diffusion of the Al vacancy along the coincidence interface of Al3Sc(111) with N-terminated WC-type TaN(0001), matched at 1:4 surface cells, rotated by 0°, TaN strained by -1.6% and -1.6% by r²SCAN (remark: this method missed its lab check; an idealized interface) => energy barrier to migration along [10-1] 1.11 eV, energy barrier to migration along [-12-1] 1.11 eV, excess migration barrier over bulk for the easiest direction 0.06 eV, migration barrier in the easiest direction minus the bulk's, plus the segregation energy -0.68 eV
C54 TiSi2 (Fddd), V migration by the vacancy mechanism, path: the lowest for long-range travel along one line, on Ti's site, paired with a vacancy of Ti by RPBE (remark: not checked against measurements) => diffusion barrier 4.00 eV
Zr adatom on the Al/Zr-terminated (001) surface of CrB-type ZrAl, ideal, unreconstructed surface by r²SCAN (remark: this method missed its lab check on pure metals' adatoms; its lowest form is Zr on Al's site plus Al adatom; may include the magnetism of the slab's underside; uses lower magnetic states in which it wasn't relaxed; this ideal face wouldn't be stable in equilibrium) => migration energy barrier in the [100] direction 1.85 eV, E_saddle (along [100], relative to the unreconstructed defect) 0.85 eV
Al vacancy on Al-terminated L12 Al3Zr(110), lowest-energy termination, no surface reconstruction by r²SCAN (remark: this method missed its lab check on pure metals' adatoms) => migration energy barrier in the [001] direction 0.98 eV, ΔEf + ΔEm for diffusive transport along [001], stoichiometric crystal at 300 °C 1.36 eV, Em (⊥ [001]) 1.13 eV, activation energy for diffusion perpendicular to [001] (formation + migration), stoichiometric crystal at 300 °C 1.51 eV